Computed values

We ran DFT-LDA on P incorporated on the S sublattice (PS) (site 5 of 7) in trigonal Cd5Zn3S7Se (P3m1, No. 156) (1 in 21) (remark: doubtful) and found that its net spin moment of the cell is 0.000 μB and its largest spin moment on one atom is 0.000 μB.
When neutral Cu on the Cr site (CuCr) in monoclinic CuCrO2 (C2/m, No. 12) (32-atom cell) is calculated with r2SCAN meta-GGA, the net spin moment of the cell is 1 μB and the largest spin moment on one atom is 2.799 μB.
We ran r2SCAN meta-GGA on P substituting for S in Be2Zn3SSe4 (I-4m2) (1 in 5) and found that its net spin moment of the cell is 1 μB and its largest spin moment on one atom is 0.316 μB.
When a neutral Ga vacancy (VGa) in monoclinic CsGaSe2 (C2/c, No. 15) (32-atom cell) is calculated with Hartree-Fock, the net spin moment of the cell is 1 μB and the largest spin moment on one atom is 0.352 μB.
We ran rVV10 on N incorporated on the O sublattice (NO) (3-fold site) in trigonal CaH12O6Cl2 (P321, No. 150) (1 in 12) and found that its net spin moment of the cell is 1 μB and its largest spin moment on one atom is 0.615 μB.
When a neutral Sb-on-Co antisite (4-fold site) in MgCo6SbAs3 (P-6m2) (33-atom cell) is calculated with r2SCAN meta-GGA (remark: doubtful), the net spin moment of the cell is 11.86 μB.
When a neutral Si vacancy (VSi) (site 11 of 11) in monoclinic Sn2GeSi11 (Cm, No. 8) (42-atom cell) is calculated with optPBE-vdW (remark: doubtful: the moment doesn't fit the electron count, so bands are partly filled on this k-mesh), the net spin moment of the cell is 1.094 μB and the largest spin moment on one atom is 0.089 μB.
When a neutral Nb vacancy in Rb3NbSe3Te (R3m) (32-atom cell) is calculated with r2SCAN meta-GGA, the net spin moment of the cell is 1 μB and the largest spin moment on one atom is 0.330 μB.
We ran r2SCAN meta-GGA on Mo incorporated on the Mg sublattice (MoMg) in cubic Mg2Si (Fm-3m, No. 225) (1 in 16) (remark: doubtful: the moment doesn't fit the electron count, so bands are partly filled on this k-mesh) and found that its net spin moment of the cell is 3.037 μB and its largest spin moment on one atom is 1.784 μB.
When Cr incorporated on the Si sublattice (CrSi) (site 1 of 2) in monoclinic SiSe2 (P21/c, No. 14) (1 in 8) is calculated with r2SCAN+rVV10, the net spin moment of the cell is 2 μB and the largest spin moment on one atom is 2.292 μB.
We ran DFT-LDA on a neutral Cd interstitial in Cd5ZnS3Te3 (Cm) (36-atom cell) (remark: doubtful) and found that its net spin moment of the cell is 0.008 μB.
We ran r2SCAN+rVV10 on a neutral Si self-interstitial (Si_i) in tetragonal Zn2SnSiAs4 (I-42m, No. 121) (32-atom cell) (remark: doubtful) and found that its net spin moment of the cell is 0.222 μB and its largest spin moment on one atom is 0.026 μB.
We ran DFT (PBEsol) on a neutral Si vacancy (VSi) in cubic Ca3SiO (Pm-3m, No. 221) (40-atom cell) (remark: doubtful: the cell isn't fully relaxed) and found that its net spin moment of the cell is 0.065 μB and its largest spin moment on one atom is 0.001 μB.
When Pd substituting for Co (8-fold site) in Ru3Co3Ni2Al4 (P2/m) (16.7% Pd) is calculated with DFT-LDA (remark: doubtful), the net spin moment of the cell is 1.251 μB.
We ran PBEsol+U on C incorporated on the O sublattice (CO) in cubic CeO2 (1 in 32) and found that its net spin moment of the cell is 1.999 μB and its largest spin moment on one atom is 0.674 μB.
When Sn incorporated on the As sublattice (SnAs) (site 1 of 2) in monoclinic In7N2P3As2 (Cm, No. 8) (25% Sn) is calculated with r2SCAN meta-GGA (remark: doubtful), the net spin moment of the cell is 0.333 μB and the largest spin moment on one atom is 0.095 μB.